{"compound": "tetragonal yttrium digermanate", "system": "holes", "method": "r2SCAN+SOC", "remark": "The holes are so heavy that they may hop rather than move in bands, which the calculation assumes", "Seebeck coefficient at 300 K (doping 1e+18 per cm³) [μV/K]": 783, "Seebeck coefficient at 300 K (doping 1e+19 per cm³) [μV/K]": 585, "Seebeck coefficient at 300 K (doping 1e+20 per cm³) [μV/K]": 387, "Seebeck coefficient at 300 K (doping 1e+21 per cm³) [μV/K]": 194}
{"compound": "C5H11KO8S", "space_group": "P2_1", "method": "r2SCAN and r2SCAN+rVV10", "remark": "signs depend on the cell's orientation", "ions' part of the Pockels coefficient (r32) [pm/V]": -0.33, "ions' part of the Pockels coefficient (r12) [pm/V]": 0.05, "ions' part of the Pockels coefficient (r63) [pm/V]": 0.25, "ions' part of the Pockels coefficient (r41) [pm/V]": -0.05, "ions' part of the Pockels coefficient (r22) [pm/V]": 0.00, "ions' part of the Pockels coefficient (r61) [pm/V]": -0.15}